Mo (Im-3m) (under a constant hydrostatic pressure of 4 GPa, in tension along [111], other stresses relaxed, stress and strain counted from the hydrostatic state) was studied in DFT (r2SCAN), where its interatomic distance for the most elongated Mo–Mo neighbor pair under 27.5% tensile strain equals 3.463 Å.